Simulation summary

| Compound | Symmetry | Method | Result |
|---|---|---|---|
| Nd3Sb5O12 | I-43m | r2SCAN meta-GGA | mean on-site interatomic force constant (IFC) for Nd 224 N/m; mean on-site interatomic force constant (IFC) for Sb 308 N/m; mean on-site interatomic force constant (IFC) for O 176 N/m |
| rhombohedral MgNiO₃ | R3̄ | r2SCAN+U | mean on-site interatomic force constant (IFC) for Mg 178 N/m; mean on-site interatomic force constant (IFC) for Ni 573 N/m; mean on-site interatomic force constant (IFC) for O 258 N/m |